Pca2₁ ZrO2 with 25% Sn on the cation sites, zero pressure, single Zr24Sn8O64 SQS realization, lowest switching path found with all atoms free to move independently, 32 f.u. / DFT (LDA) (remark: not checked against measurements; its saddle is one of uniform reversal) / switching barrier: 17.8 meV per formula unit